Computed values

cubic yttrium(III) oxide in Ia-3, cubic, Ru atom occupying an Y lattice site, 8a site, CN = 6 (O), d_avg = 2.28 Å by r²SCAN => Bader charge of the Ru atom (defect charge +4) 2.34 e, Bader charge of the Ru atom (defect charge +3) 2.25 e, Bader charge of the Ru atom (defect charge +2) 2.14 e, Bader charge of the Ru atom (defect charge +1) 1.85 e, Bader charge of the Ru atom (defect charge 0) 1.49 e, Bader charge of the Ru atom (defect charge -1) 1.06 e
gas-phase dissociation MgCpH⁺ → MgH⁺ + Cp by ωB97M-V//ωB97X-D3(BJ) (remark: not checked against measurements) => dissociation energy at 0 K 2.06 eV
fcc Rh(111) / L10 TiAl(101) junction, stacking from bottom to top, 13:6 coincidence cell, strain ≤ 1%, close-packed rows rotated by 16° from one crystal to the next by r2SCAN + Landauer transport (remark: this method missed its lab check on sharp joins of pure metals; an idealized interface; may not be converged; its magnetic state is unsure) => specific resistance of one spin channel alone (spin up) 3.23 fΩ m², specific resistance of one spin channel alone (spin down) 3.11 fΩ m²
P at the coincidence-lattice interface between Rh(111) and Si-terminated 3C-SiC(111), substitutional on Rh (1.0 Å from the interface plane, one solute per 0.75 nm²), 4:3 commensurate cells, misorientation 30°, SiC strains 0.7% and 0.7% by r²SCAN (remark: not checked against measurements; an idealized interface, with no sites tried inside the SiC) => segregation energy from a substitutional site in bulk Rh (negative if bound) -0.68 eV
F on O's site in amorphous InGaZnO4 of low density (5.53 g/cm³), at an O site originally bonded to Ga at 1.90 Å, Zn at 2.02 Å, In at 2.11 Å, Zn at 2.12 Å, Fermi level at the conduction band minimum, against ½F2 and ½O2 by r²SCAN (remark: a learned potential made the glass; not checked against measurements; one site in one model) => formation energy (charge +1) -1.05 eV
a-Al₂O₃ surface, no adsorbates, ligand transfer O* + SiF4 → O-SiF3* + F*, which hands F to a top Al atom (originally bonded to 3 O), 1.11 nm² surface cell by RPBE//r2SCAN+rVV10 (remark: not checked against measurements; one patch of a glass that a learned potential made) => adsorption energy before reaction (negative if bound) -1.13 eV, reaction energy (from the separated reactants to the product) -1.33 eV, reaction energy (from the separated reactants to the product, at the best site found) -1.42 eV
triclinic CsHg in P-1, triclinic, structure optimized with r2SCAN, axes chosen so that c > b > a by PBEsol + Boltzmann transport with a constant mean free path (remark: not checked against measurements) => transverse orbital magnetoresistance Δρ/ρ (averaged over three axes, with field times mean free path at 100 T nm) 2.8 %, transverse orbital magnetoresistance Δρ/ρ (averaged over three axes, with field times mean free path at 1000 T nm) 61 %, longitudinal orbital magnetoresistance Δρ/ρ (averaged over three axes, with field times mean free path at 100 T nm) 1.6 %, longitudinal orbital magnetoresistance Δρ/ρ (averaged over three axes, with field times mean free path at 1000 T nm) 28 %
aqueous cleavage of the Ga-O bond of Ga(OH)2(H2O)-OSn(OH)3 (a cluster model of an oxide of In, Ga, Zn or Sn, such as IGZO or ITO) by HF with H3O⁺, via initial addition of the incoming ligand to the metal, 1 M etchant as a preformed complex, 3 added explicit waters by PBE0-D3(BJ)/SMD//B3LYP-D4 (remark: this method missed its lab check; the metal has fewer neighbors than in many solids, so may react far more easily than its film; the metal may hold too few waters; ωB97M-V's barriers on metals are below measured ones; forms with a further bridge, which can be much lower, were left out) => Gibbs energy barrier at 25 °C (largest rise from the reactants or any minimum reached first) 25.7 kJ/mol, log10 of the Eyring rate per bond in s⁻¹ (25 °C, 1 mol/L of preassociated etchant) 8.3
formation of cyclo[C(CHCH₂)CCHCHCH]* and H* from cyclo[C(CHCH₃)CCHCHCH]* on the Ru(10-15) facet by rev-vdW-DF2 => C-H distance in the transition state (breaking bond) 1.18 Å, magnitude of the transition state's imaginary frequency (rigid slab) 113 cm-1, net Bader charge on the adsorbate in the transition state -0.82 e, zero-point correction to the forward barrier -0.05 eV
amorphous SiO₂ with 4.1 OH groups/nm², reacted CF2 (inserted into a surface Si-O bond), coverage = 0.69/nm2 by r2SCAN on r2SCAN+rVV10 geometries (remark: one small patch, and a learned potential made the glass; the surface is metastable, as it has a lower form; other products may be lower) => shift of the vacuum level by the adsorbate (relative to the adsorbate-free surface) 0.34 eV
gas-phase dissociation InMe(OiPr) → In(OiPr) + CH3 by B2GP-PLYP-D3(BJ)//ωB97X-D3(BJ) (remark: not checked against measurements) => bond dissociation energy at 0 K 0.54 eV
Si(111), with one H on each top Si atom, etch step (*Si)SiCl3 + Cl(g) → *Si• + SiCl4(g) (Cl• breaking the last Si-Si back bond; once the site has reacted with 2 HCl), 1.15 nm² cell by rev-vdW-DF2//r2SCAN+rVV10 (remark: not checked against measurements; its electronic state is in doubt; the path was followed in a higher electronic state; without the halogen atom's spin-orbit coupling) => reaction energy (from the separated reactants to the adsorbed products, before desorption) -2.96 eV
reaction CNH* → NH* + C* on Sc/Si-terminated ScSi(010) (axes c < a < b) by RPBE//rev-vdW-DF2 (remark: the program warned about an electronic state) => activation barrier from the adsorbed reactant 1.16 eV
tetragonal Al₃Ti (titanium trialuminide) in I4/mmm, tetragonal, (211)-oriented surface, outer planes as cut: Al/Al/Ti/Al at depths of 0.0/0.4/0.8/1.3 Å, axes: 3.8 × 3.8 × 8.6 Å by optB88-vdW//rev-vdW-DF2 (remark: not checked against measurements; the surface reconstructs far from this termination) => work function 4.48 eV
a-In–Ga–Zn–O with cation ratio In:Ga:Zn = 5:1:3, Ga atom (neighbours O at 1.82, 1.83 and 1.88 Å; nearest metal Ga at 3.04 Å; 1.84 Å from the defect) with the most spin in its sphere at an O vacancy (charge +1; the missing O was bonded to 1 Ga and 2 Zn; nearest metals Ga at 1.8 Å, Zn at 2.0 Å, Zn at 2.2 Å, In at 2.9 Å and Ga at 3.4 Å) by HSE06 on r2SCAN geometries (remark: not checked against measurements; a learned potential made the glass; this method's Ga and In couplings were 30 to 70% too small in two measured radicals; the isotropic part lacks core polarization; this form is never the stable one in HSE06) => isotropic ⁶⁹Ga hyperfine coupling 904 MHz, principal ⁶⁹Ga hyperfine value (smallest in size) 851 MHz, principal ⁶⁹Ga hyperfine value (middle in size) 853 MHz, principal ⁶⁹Ga hyperfine value (largest in size) 1007 MHz
the gas-phase dissociative ionization e⁻ + CMe2 → CMe⁺ + CH3 + 2 e⁻ by PBE0-D3(BJ)//ωB97X-D3(BJ) (remark: not checked against measurements; a ground state's spin is unsure) => thermochemical threshold energy at 0 K 12.08 eV
fully strained (unrelaxed in-plane) epitaxial Co layer on Au(100) by RPBE (remark: the same calculation in r2SCAN+rVV10 missed its lab check on wetting) => energy per atom to add monolayer 1 from the unstrained bulk metal (negative if it wets) 1.23 eV, energy per atom to add monolayer 2 from the unstrained bulk metal -0.15 eV, energy per atom to add monolayer 3 from the unstrained bulk metal 0.22 eV, change in surface energy from the first monolayer, against the bulk metal 2.23 J/m², binding energy per atom of the first monolayer against free atoms (positive if bound) 3.13 eV, energy per atom to bury the first monolayer under the substrate's top layer -0.78 eV
Σ3 (110) twist grain boundary in bcc Nb by PBEsol (remark: the same calculation in r2SCAN missed its lab check) => grain boundary energy 0.280 J/m²
the gas-phase reaction HN(CH3)2 → CH3NHCH2 + H by RPBE//PBE0-D3(BJ) (remark: not checked against measurements) => reaction enthalpy at 298 K 354.7 kJ/mol
In-Zn-O in the amorphous phase (In:Zn at. ratio 1:1), O atom (bonded to 2 In and 2 Zn; 2.57 Å from the defect) at an O vacancy holding one H (charge -1; as H on metal; the missing O was bonded to 1 In and 3 Zn; nearest metals Zn at 1.8 Å, Zn at 2.1 Å, In at 2.2 Å, Zn at 2.4 Å and Zn at 3.3 Å) by r²SCAN (remark: such values missed their lab check; a learned potential made the glass; it may ionize in a larger cell; metals trap two of the electrons, and in HSE06 such forms are almost never as stable as charge +1) => quadrupole coupling C_Q of ¹⁷O 1.64 MHz, field-gradient asymmetry η 0.66
a-In–Ga–Zn–O with cation ratio In:Ga:Zn = 1:1:2, In atom (with a share of the trapped electrons; neighbours O at 2.13, 2.15, 2.19 and 2.31 Å; nearest metal Zn at 2.72 Å; 4.12 Å from the defect) at interstitial H (charge -1; as a hydroxyl; nearest metals Zn at 2.5 Å, In at 2.6 Å, Zn at 2.6 Å, Zn at 2.9 Å and Zn at 3.0 Å) by r2SCAN ΔSCF (remark: not checked against measurements; a learned potential made the glass; it may ionize in a larger cell; metals trap two of the electrons, and in HSE06 such forms are almost never as stable as charge +1; includes a lasting rearrangement of the glass; without the cell's charged background, about 0.2 eV higher per unit of positive charge) => core-level In 3d binding-energy shift (relative to its element's mean in the defect-free film) -0.64 eV
a-In–Ga–Zn–O with cation ratio In:Ga:Zn = 3:1:1, O atom (bonded to 1 In, 1 Ga and 1 Zn; 2.98 Å from the defect) at an O vacancy holding two H (charge +2; as one H on metal and a hydroxyl; the missing O was bonded to 3 In; nearest metals In at 1.8 Å, In at 2.5 Å, In at 2.7 Å, Zn at 3.3 Å and In at 3.5 Å) by HSE06 on r2SCAN geometries (remark: such values missed their lab check; a learned potential made the glass) => quadrupole coupling C_Q of ¹⁷O 3.33 MHz
gas-phase dissociation i-C3F7CN → CF3CF(CF2)CN + F, parent molecule: heptafluoroisobutyronitrile by r2SCAN-D4//ωB97X-D3(BJ) (remark: not checked against measurements) => bond dissociation energy at 0 K 5.13 eV
clean NiAl(110), C atom (bonded to 3 H and N; one of 6 alike) of intact adsorbed SiH(NMe2)3, coverage = 1.08/nm2 by r2SCAN on r2SCAN+rVV10 geometries (remark: at best metastable, as a reacted form is lower) => Bader charge of C (ground state) 0.27 e, range of the initial-state C 1s shifts over the like atoms (highest less lowest) 0.41 eV
amorphous Si₃N₄ with surface densities of 4.3 NH₂ and 4.3 NH per nm², reaction Mo(CO)6 → MoC6O6(NH2)* (in which the surface's Si-N bond parts, with what it took from the surface in brackets) at a full inhibitor layer of butanoic acid (bound by nPrCOOH + NH2* → C4H7O2* + NH3; 4.3 per nm²), less one molecule per cell,, 1.16 nm² supercell by ωB97M-V//r2SCAN+rVV10 (remark: not checked against measurements; its edge-sharing tetrahedra may be unusually reactive; one patch of a glass that a learned potential made; the slab has a lower form) => transition-state energy (relative to the separated reactants) 1.25 eV, activation barrier (from the adsorbed state) 1.94 eV, shift of the transition-state energy by the inhibitor (inhibited less uninhibited surface, each at its best site) 0.08 eV, reaction energy (from the separated reactants to the adsorbed products) -0.21 eV
amorphous In-Ga-Zn oxide (In:Ga:Zn = 1:3:6), O atom (bonded to 1 Ga and 2 Zn; 3.27 Å from the defect) at an O vacancy holding two H (charge 0; as two H on metals; the missing O was bonded to 1 Ga and 3 Zn; nearest metals Ga at 1.9 Å, Zn at 2.0 Å, Zn at 2.0 Å, Zn at 2.3 Å and Ga at 3.4 Å) by HSE06 on r2SCAN geometries (remark: such values missed their lab check; a learned potential made the glass; the sign means little, as η is near 1) => quadrupole coupling C_Q of ¹⁷O 4.74 MHz
gaseous Al(CF3)Cl, name: chloro(trifluoromethyl)aluminium by ωB97M-V//ωB97X-D3(BJ) => root-mean-square radius of the extra electron's orbital in the relaxed anion 2.0 Å
Si–O bond cleavage by H₃PO₄ in the low-k organosilicate cluster model Si(CH₃)(OH)₂-OSiH₃ in aqueous solution, 3 additional explicit water molecules, 1 M etchant, associative mechanism by ωB97M-V/SMD//B3LYP-D4 (remark: this method missed its lab check) => gas-phase electronic part of the Gibbs energy barrier at 25 °C -39.8 kJ/mol, continuum solvation part of the Gibbs energy barrier at 25 °C 60.3 kJ/mol, zero-point part of the Gibbs energy barrier at 25 °C 4.7 kJ/mol, thermal enthalpy part of the Gibbs energy barrier at 25 °C -4.6 kJ/mol, entropic (-TΔS) part of the Gibbs energy barrier at 25 °C 64.7 kJ/mol
rutile stannic oxide, Ta atom occupying a Sn lattice site, defects of charge +1 at 1×10²⁰ cm⁻³, no scattering by free electrons or holes, mean over crystal directions by PBEsol (partly with r2SCAN force constants) + T-matrix and Boltzmann transport (remark: the same calculation in r2SCAN missed its lab check on dopants that give free carriers; the defect's scattering is probably a little low) => lattice thermal conductivity at 300 K (with only the defect's force-constant change) 33.8 W/(m K)
Ti-for-W substitution at the (112)[1-10] symmetric tilt grain boundary in WSi₂ with the C11b structure, A = 0.82 nm² per solute by PBEsol (remark: not checked against measurements) => Rice-Wang change in the work of separation per solute atom (negative if embrittling) (solute at its most stable site on either fracture surface) 0.18 eV
amorphous HfO₂ with 6.7 OH/nm², reaction O-H* + HfCp(OMe)3 → O-Hf(C5H5)(OMe)2* + MeOH (HfCp(OMe)3 = (cyclopentadienyl)trimethoxohafnium), 1.19 nm² supercell by rev-vdW-DF2//r2SCAN+rVV10 (remark: not checked against measurements; includes a surface proton's move; one patch of a glass that a learned potential made) => reaction energy (from the separated reactants to the adsorbed products) -1.52 eV, reaction energy (from the separated reactants to the separated products) -1.11 eV, desorption energy of the gaseous product 0.41 eV
1,3-dimethylimidazol-2-ylidene adsorbed on TiN(111), with a full layer of O in the places of the next N, and H on one O in three, associative (non-dissociative) adsorption at 1.08 nm⁻² by rev-vdW-DF2 (remark: the search probably missed a loosely bound state; an idealized termination; at best metastable, as a reacted form is lower in r2SCAN+rVV10; a bond of the surface opens) => shortest bond from adsorbate C to surface O 1.28 Å